Computed values

With HSE, we obtain for an O-vacancy complex with 2 N in place of 2 neighboring O, near the interface between amorphous Al2O3 and the amorphous InGaZnO4 beneath it (at a depth of 2.0 Å in amorphous Al2O3 from interface 1) (remark: one site in one model) a spin-only total magnetic moment of the supercell, charge state 0 of 0.00 μB.
Calculations on an As dangling bond (backed by one Al, one Ga and one In) with added OH near the interface of Al2O3 on As-terminated In0.5Ga0.5As(001) (0.8 Å into In0.5Ga0.5As from its As-terminated (001) underside, which forms interface 2 with Al2O3) with HSE (remark: one site in one model; the passivant doesn't stay bonded at the defect; the defect moves or rebonds away from this site) yield a spin-only total magnetic moment of the supercell, charge state -2 of 0.00 μB.
Calculations on the Se interstitial embedded within the layer of free-standing monolayer InSe with HSE (remark: such sites, shapes and spins missed their lab check) yield a total spin moment, charge state +2 of 0.0 μB, a total spin moment, charge state +1 of 1 μB and a total spin moment, charge state 0 of 0.0 μB.
Calculations on Te-site As in free-standing 2H-MoTe2 single layer with HSE (remark: such sites, shapes and spins missed their lab check) yield a total spin moment, charge state +1 of 0.0 μB, a shortest As–Mo bond length, charge state +1 of 2.45 Å, a net Bader charge of As in the +1 charge state of -0.28 e, a total spin moment, charge state 0 of 1 μB, a shortest As–Mo bond length, charge state 0 of 2.48 Å and a net Bader charge of As in the 0 charge state of -0.39 e.